DFT results

formula, functional, remark, "substitution energy of I for Rh (I referenced to gas-phase HI minus ½ H2, Rh to solid Rh) [eV]", "impurity segregation energy, E(this site) − E(same site type 4.5 Å deep) [eV]"
stepped Rh(211) with one Rh atom at a depth of 2.2 Å replaced by I, rev-vdW-DF2, "this method missed its lab check on pure metals; metastable, as a structure with a displaced host atom lies over 1 eV lower", 1.98, -0.38